Computed values

r2SCAN predicts that Ca2BiIrO6 [R-3] has a mean atomic volume of 13.5 Å^3/atom.

r2SCAN gives YZr2P3 [Immm] a mean atomic volume of 19.7 Å^3/atom.

r2SCAN predicts that ScPdAl [P-62m] has a mean atomic volume of 17.5 Å^3/atom.

r2SCAN predicts that Ca2Pd2Pt6P [Amm2] has a mean atomic volume of 18.0 Å^3/atom.

r2SCAN gives LiVRuSi [F-43m] a mean atomic volume of 12.3 Å^3/atom.

r2SCAN gives Au2MnAl [Fm-3m] a mean atomic volume of 16.1 Å^3/atom.

r2SCAN gives Ca2Ni3 [Cmce] a mean atomic volume of 17.7 Å^3/atom.

r2SCAN gives La3AmO7 [Cmcm] a mean atomic volume of 16.1 Å^3/atom.

r2SCAN+U gives Ag3MnF6 [P21/c] a mean atomic volume of 13.8 Å^3/atom.

r2SCAN+U predicts that K2TlPuF6 [P21/c] has a mean atomic volume of 20.3 Å^3/atom.

r2SCAN+U+rVV10 predicts that TlCrGe2Cl8 [P-3] has a mean atomic volume of 24.9 Å^3/atom.

r2SCAN+U predicts that BaMgMoF7 [P21/c] has a mean atomic volume of 13.8 Å^3/atom.

r2SCAN gives MgTeO4 [Pbcn] a mean atomic volume of 11.4 Å^3/atom.

r2SCAN gives ZrVB4 [Pbam] a mean atomic volume of 9.3 Å^3/atom.

r2SCAN+rVV10 gives BeZrTe [Cmmm] a mean atomic volume of 22.3 Å^3/atom.

r2SCAN gives Pd6AgAu [C2/m] a mean atomic volume of 15.5 Å^3/atom.